Computed values

Task: estimate the rev-vdW-DF2 result for AlMe3 adsorbed on bare Rh(111) (coverage 1.01 per nm², intact) (remark: the same calculation in r2SCAN+rVV10 missed its lab check; counts from the monomer, though the vapour can be largely dimers).
Answer: electronic adsorption energy ΔE_ads, exothermic negative -2.23 eV

Q: What does RPBE//rev-vdW-DF2 give for AlCl3 adsorbed on Cu(111) (remark: the same calculation in rev-vdW-DF2 missed its lab check)?
A: The adsorbate binding energy (negative = attractive) is -0.26 eV and the formation energy w.r.t. Al(s) + HCl(g) + H₂(g) is -3.15 eV.

Q: What does r2SCAN+rVV10 give for butanal adsorbed on W(110), with half a layer of O in threefold hollows (2×1) (adsorbed without dissociation, 0.88/nm²) (remark: not checked against measurements)?
A: The electronic adsorption energy ΔE_ads, exothermic negative is -1.87 eV.

Task: estimate the rev-vdW-DF2//r2SCAN+rVV10 result for CO adsorbate on a hydroxylated TiO₂(001) anatase surface with a terminal OH coverage of 4.7 per nm² (adsorbed without dissociation, 0.78/nm²) (remark: not checked against measurements; the real surface's reconstruction is left out).
Answer: electronic adsorption energy ΔE_ads, exothermic negative -0.23 eV

Q: What does rev-vdW-DF2//r2SCAN+rVV10 give for iPrOH adsorbed on bare monoclinic WO3(001) (adsorbed without dissociation, 0.92/nm²) (remark: distant slab atoms move, so it may depend on the cell's size)?
A: The electronic adsorption energy ΔE_ads, exothermic negative is -1.29 eV.

Task: estimate the RPBE//rev-vdW-DF2 result for CH₂CCCCH₂ adsorbed on CoSi₂(110) exposing both Co and Si atoms (remark: the same calculation in rev-vdW-DF2 missed its lab check).
Answer: adsorbate binding energy (negative = attractive) -1.86 eV and formation energy ΔE_f with respect to gaseous CH₄ and H₂ 7.55 eV

Q: What does optB88-vdW//rev-vdW-DF2 give for CH₄ on the (101̄5) surface of ruthenium (remark: the same calculation in rev-vdW-DF2 missed its lab check)?
A: The adsorbate binding energy (negative = attractive) is -0.31 eV.

Q: What does r2SCAN+rVV10 give for Hf(NEtMe)4 adsorbed on 4H-SiC(0001), with one H on each top Si atom (adsorbed without dissociation, 0.64/nm²) (remark: not checked against measurements)?
A: The electronic adsorption energy ΔE_ads, exothermic negative is -0.61 eV.

Q: What does ωB97M-V//r2SCAN+rVV10 give for InMe3 adsorbed on Ge(100)-(2×1), with one Cl on each dimer atom (coverage 0.78 per nm², intact) (remark: not checked against measurements; at best metastable, as a reacted form is lower in r2SCAN+rVV10)?
A: The electronic adsorption energy ΔE_ads, exothermic negative is -0.43 eV.

Task: estimate the RPBE-D3//r2SCAN+rVV10 result for MoO₂Cl₂ on a free-standing MoS₂ monolayer (adsorbed without dissociation, 0.72/nm²) (remark: not checked against measurements).
Answer: electronic adsorption energy ΔE_ads, exothermic negative -0.50 eV

Q: What does rev-vdW-DF2 give for surface-bound Br atom on Si-terminated NbSi₂(101̄2) (remark: this method missed its lab check)?
A: The adsorbate binding energy (negative = attractive) is -3.26 eV and the formation energy ΔE_f with respect to gaseous HBr and H₂ is -1.58 eV.

Q: What does rev-vdW-DF2//r2SCAN+rVV10 give for clean p(2×2) Si(100) with tilted (buckled) surface dimers and adsorbed SF₄ (adsorbed without dissociation, 0.85/nm²) (remark: the same calculation in r2SCAN+rVV10 missed its lab check; at best metastable, as a reacted form is lower in r2SCAN+rVV10)?
A: The electronic adsorption energy ΔE_ads, exothermic negative is -0.63 eV.

Task: estimate the rev-vdW-DF2 result for atomic H adsorbed on clean Au(111) (areal density of adsorbates: 0.86 nm⁻²) (remark: the same calculation in r2SCAN+rVV10 missed its lab check; the real surface's reconstruction is left out).
Answer: electronic adsorption energy ΔE_ads, exothermic negative -2.28 eV and adsorption energy relative to ½ H₂ 0.15 eV

Q: What does r2SCAN+rVV10 give for trisilylamine adsorbed on TiN(111), with a full layer of O in the places of the next N (adsorbed without dissociation, 1.08/nm²) (remark: not checked against measurements; an idealized termination)?
A: The electronic adsorption energy ΔE_ads, exothermic negative is -0.53 eV.

Q: What does r2SCAN+rVV10//rev-vdW-DF2 give for Al(EtCp)Cl2 adsorbed on Al/Ni-terminated NiAl(110) (remark: the same calculation in rev-vdW-DF2 missed its lab check)?
A: The adsorbate binding energy (negative = attractive) is -1.76 eV and the formation energy (reference phases: Al(s), CH₄(g), HCl(g), H₂(g)) is 3.69 eV.

Task: estimate the optB88-vdW//rev-vdW-DF2 result for Mo((CH3)3CN)2(N(CH3)2)2 adsorbed on Mo(110) precovered with 1.1 (CH3)3CN per nm² (1.75 nm² of surface per periodic cell) (remark: the same calculation in rev-vdW-DF2 missed its lab check on clean surfaces; an adsorbed state may be short-lived).
Answer: adsorbate binding energy (negative = attractive) -4.34 eV and adsorption energy relative to that on the clean surface (positive = destabilized) 0.34 eV

Q: What does CCSD(T)-corrected RPA+rSE//r2SCAN+rVV10 give for HfCl₄ adsorbed at the a-Si₃N₄ surface with 4.3 nm⁻² NH₂ and 4.3 nm⁻² NH (adsorbed without dissociation, 0.86/nm²) (remark: not checked against measurements; one small patch, and a learned potential made the glass; the surface is metastable, as it has a lower form)?
A: The electronic adsorption energy ΔE_ads, exothermic negative is -2.04 eV.

Q: What does r2SCAN+rVV10//rev-vdW-DF2 give for atomic I adsorbed on Al-terminated Al3Ta(110) (remark: the same calculation in rev-vdW-DF2 missed its lab check)?
A: The adsorbate binding energy (negative = attractive) is -2.91 eV and the formation energy ΔE_f with respect to gaseous HI and H₂ is -1.82 eV.

Q: What does r2SCAN+rVV10 give for Ru(EtCp)2 adsorbed on amorphous Si2N2O with 1.7 NH2, 3.4 OH and 3.4 NH per nm² (adsorbed without dissociation, 0.85/nm²) (remark: not checked against measurements; one small patch, and a learned potential made the glass; the surface is metastable, as it has a lower form)?
A: The electronic adsorption energy ΔE_ads, exothermic negative is -0.90 eV.

Q: What does HSE06-D3//r2SCAN+rVV10 give for acetic acid adsorbed on fluorinated monoclinic HfO2(001), with 7.6 bridging F per nm² (coverage 0.95 per nm², intact) (remark: not checked against measurements; one of several forms of this termination; the surface is metastable, as it has a lower form)?
A: The electronic adsorption energy ΔE_ads, exothermic negative is -1.64 eV.

Task: estimate the ωB97M-V//r2SCAN+rVV10 result for ClF3 adsorbed on fluorinated β-Ga2O3(010), with 2.9 terminal F and 8.7 bridging F per nm² (coverage 0.73 per nm², intact) (remark: not checked against measurements; the surface is metastable, as it has a lower form).
Answer: electronic adsorption energy ΔE_ads, exothermic negative -1.29 eV

Q: What does ωB97M-V//r2SCAN+rVV10 give for trisilylamine adsorbed on dried amorphous SiO2, with strained, exposed Si and 1.4 free OH per nm² (adsorbed without dissociation, 0.69/nm²) (remark: the same calculation in r2SCAN+rVV10 missed its lab check; one small patch, and a learned potential made the glass; the surface is metastable, as it has a lower form; at best metastable, as a reacted form is lower in r2SCAN+rVV10)?
A: The electronic adsorption energy ΔE_ads, exothermic negative is -1.35 eV.

Q: What does vdW-DF2 give for O adatom on clean TiC(100) (areal density of adsorbates: 0.82 nm⁻²) (remark: the same calculation in r2SCAN+rVV10 missed its lab check)?
A: The electronic adsorption energy ΔE_ads, exothermic negative is -5.16 eV and the adsorption energy relative to ½ O₂ is -2.47 eV.

Task: estimate the rev-vdW-DF2 result for Al(N(CH₃)₂)2I/Al₃Sc(111) (Al/Sc termination) (remark: this method missed its lab check; some starts fell apart, so it may be short-lived).
Answer: adsorbate binding energy (negative = attractive) -2.20 eV and formation energy relative to Al(s), CH₄(g), NH₃(g), HI(g) and H₂(g) 0.09 eV

Q: What does r2SCAN+rVV10//rev-vdW-DF2 give for adsorbed cyclo[CH(SiH₃)CHCHCHCH] on the Si-terminated tetragonal MoSi₂(112) surface (remark: the same calculation in rev-vdW-DF2 missed its lab check)?
A: The adsorbate binding energy (negative = attractive) is -1.80 eV and the E_f [SiH₄(g)/CH₄(g)/H₂(g) reference] is 4.97 eV.

Task: estimate the r2SCAN+rVV10//rev-vdW-DF2 result for AlCpCl2 adsorbed on Al-terminated RuAl(100) (remark: the same calculation in rev-vdW-DF2 missed its lab check).
Answer: adsorbate binding energy (negative = attractive) -2.42 eV and formation energy (reference phases: Al(s), CH₄(g), HCl(g), H₂(g)) 1.80 eV

Q: What does HSE06-D3//r2SCAN+rVV10 give for AlH3(NMe3) adsorbed on hydroxylated α-Al2O3(0001), with 15.3 bridging OH per nm² (adsorbed without dissociation, 0.73/nm²) (remark: not checked against measurements)?
A: The electronic adsorption energy ΔE_ads, exothermic negative is -1.27 eV.

Q: What does r2SCAN+rVV10 give for B2H6 adsorbed on fluorinated wurtzite ZnO(10-10), with 11.9 F per nm² (coverage 0.75 per nm², intact) (remark: not checked against measurements; the surface is metastable, as it has a lower form; at best metastable, as a reacted form is lower in r2SCAN+rVV10)?
A: The electronic adsorption energy ΔE_ads, exothermic negative is -0.40 eV.

Q: What does rev-vdW-DF2//r2SCAN+rVV10 give for RuCp2 adsorbed on bare bixbyite In2O3(111) (adsorbed without dissociation, 0.56/nm²) (remark: not checked against measurements)?
A: The electronic adsorption energy ΔE_ads, exothermic negative is -0.90 eV.

Task: estimate the ωB97M-V//r2SCAN+rVV10 result for HfCl₄ adsorbed on hydroxylated tetragonal SrTiO₃(001), SrO-terminated, with 3.3 OH bridging two Sr and 3.3 lattice OH per nm² (adsorbed without dissociation, 0.83/nm²) (remark: not checked against measurements; the real surface's reconstruction is left out; the surface is metastable, as it has a lower form; a bond of the surface opens).
Answer: electronic adsorption energy ΔE_ads, exothermic negative -4.37 eV

Q: What does r2SCAN+rVV10 give for Si2Cl6 adsorbed on AlN(0001), with NH2 on three in four of the top Al atoms and NH3 on the rest (coverage 1.00 per nm², intact) (remark: not checked against measurements; the slab has an unscreened polarization field; at best metastable, as a reacted form is lower in r2SCAN+rVV10)?
A: The electronic adsorption energy ΔE_ads, exothermic negative is -0.53 eV.

Task: estimate the rev-vdW-DF2 result for Ti(OMe)4 adsorbed on bare C54-TiSi2(001) (adsorbed without dissociation, 0.64/nm²) (remark: not checked against measurements; the slab relaxes otherwise than in r2SCAN+rVV10; the thin slab distorts; counts from the monomer, though the vapour can be largely dimers; the surface is metastable, as it has a lower form; a bond of the surface opens).
Answer: electronic adsorption energy ΔE_ads, exothermic negative -3.38 eV